{"formula": "amorphous InGaZnO4", "case": "O atom (bonded to 1 Ga and 2 Zn; to 1 In, 1 Ga and 2 Zn without the defect; 3.21 Å from the defect) at an O vacancy holding one H (charge -1; as H on metal; the missing O was bonded to 3 In and 1 Zn; nearest metals Zn at 1.5 Å, Zn at 1.7 Å, Zn at 1.8 Å, Zn at 2.4 Å and Zn at 3.2 Å)", "xc": "LAK on r2SCAN geometries", "remark": "such values missed their lab check; a learned potential made the glass; metals trap two of the electrons, and in HSE06 such forms are almost never as stable as charge +1; includes a lasting rearrangement of the glass", "¹⁷O quadrupolar coupling constant C_Q [MHz]": -3.83}
{"formula": "gaseous Ru(allyl)2(cod)⁻", "case": "doublet, rearranged, anion of: bis(allyl)(1,5-cyclooctadiene)ruthenium", "xc": "ωB97X-D3(BJ)", "remark": "the ion is at best metastable", "ZPE [eV]": 8.825}
{"formula": "HNMe2 adsorbed on bare α-Al2O3(0001)", "case": "molecularly adsorbed at 0.73 per nm²", "xc": "RPBE-D3//r2SCAN+rVV10", "adsorption energy E_ads (negative = exothermic) [eV]": -1.97}
{"formula": "the gas-phase dissociative electron attachment e⁻ + PCl2(SH) → PCl(SH)⁻ + Cl", "xc": "r2SCAN-D4//ωB97X-D3(BJ)", "remark": "not checked against measurements", "thermochemical reaction threshold ΔE(0 K) [eV]": 1.57}
{"formula": "a-Si₃N₄ surface bearing 4.3 NH₂ groups and 4.3 NH groups per nm²", "case": "trimethylamine adsorbed, supercell area 1.16 nm², p_gas = 10 Pa", "xc": "transition-state theory on HSE06-D3(BJ)//r2SCAN+rVV10", "remark": "not checked against measurements; one patch of a glass that a learned potential made; the slab has a lower form", "log10 of the equilibrium site occupancy (fraction of sites) by the intact molecule at 250 °C, neglecting reactions": -6.5}
{"formula": "N vacancy close to the interface between SiO₂ and the underlying Si₃N₄", "case": "layer: amorphous Si₃N₄, distance from interface 2: 6.2 Å, bonded atoms: 3 Si", "xc": "hybrid DFT (HSE06)", "remark": "one site in one model; shallow levels aren't counted; a nearby site is lower; a lower state of another sort isn't counted; includes a wider rearrangement of the stack", "stable charge state at the a-Si₃N₄ VBM [e]": 3, "defect charge state with the Fermi level at the conduction band edge of amorphous Si₃N₄ [e]": -3}
{"formula": "NH adsorbed on bare NiAl(110)", "case": "coverage 1.08 per nm², intact", "xc": "r2SCAN+rVV10", "deformation energy of the substrate [eV]": 0.16, "deformation energy of the adsorbate [eV]": 0.02, "interaction term of the adsorption energy, with adsorbate and surface in their deformed geometries [eV]": -4.94, "E_ads,nl (nonlocal dispersion part of the adsorption energy) [eV]": -0.11, "ΔZPVE upon adsorption [eV]": 0.19, "top harmonic vibrational wavenumber of the adsorbate [cm-1]": 3516}
{"formula": "aqueous acid attack by H₃O⁺ on cluster-modeled GaP (Ga(OH)₂(H₂O)-PH₂) with hydrolytic Ga-P bond rupture", "case": "hydrolysis in 1 M etchant with 2 extra explicit solvent waters", "xc": "DLPNO-CCSD(T)/CBS//B3LYP-D4 plus ωB97M-V/SMD solvation", "remark": "this method missed its lab check; in ωB97M-V/SMD it lies below a neighboring minimum, so is no barrier from that side; the vibrations don't confirm a saddle; includes the metal's uptake of water; the metal may hold too few waters", "ΔG_TS2 relative to the free reactants (Ga-P breaking, T = 25 °C) [kJ/mol]": -8.8}
{"formula": "t-phase ZrO₂ (space group P42/nmc) with 6.25 cation% Si", "case": "ε_xx = ε_yy = +2% referred to the polar phase's (001) plane, this phase's own lowest-energy orientation, one SQS realization, Zr₃₀Si₂O₆₄", "xc": "r2SCAN+rVV10", "remark": "the tetragonal cell is distorted, and is tetragonal only on average", "average dynamical charge of Si, Born (transverse) [e]": 3.93, "average dynamical charge of Zr, Born (transverse) [e]": 5.29, "average dynamical charge of O, Born (transverse) [e]": -2.60}
{"formula": "electron-induced cleavage of a free C₃F₆ molecule into neutral C₂F₃, the CF₃⁺ fragment ion and 2 outgoing electrons", "case": "parent molecule: hexafluoropropene", "xc": "r2SCAN-D4//ωB97X-D3(BJ)", "thermochemical reaction threshold ΔE(0 K) [eV]": 13.49}
{"formula": "the aqueous equilibrium [Ru(H2O)6]³⁺ + C6H4NO2⁻ ⇌ [Ru(C6H4NO2)(H2O)4]²⁺ + 2 H2O", "case": "ligand, in any protonation state: picolinate", "xc": "LC-ωPBE-D3(BJ)/SMD//B3LYP-D4 with no outer waters", "remark": "the same calculation in ωB97M-V/SMD missed its lab check; the method's mean absolute error on like measurements is 8.8 log units", "log10 of the complex formation constant at 25 °C": 28.7}
{"formula": "*CH₃CCHCCH → *CH₂CCHCCH + *H on the Co/Si-terminated CoSi(100) facet", "xc": "harmonic transition-state theory on RPBE//rev-vdW-DF2", "log10 of the forward rate constant in s⁻¹ at 200 °C": 3.1, "log10 of the forward rate constant in s⁻¹ at 300 °C": 4.8, "log10 of the forward rate constant in s⁻¹ at 400 °C": 6.0, "300 °C reverse rate constant per site at unit coverages, log10(k/s⁻¹)": 9.8}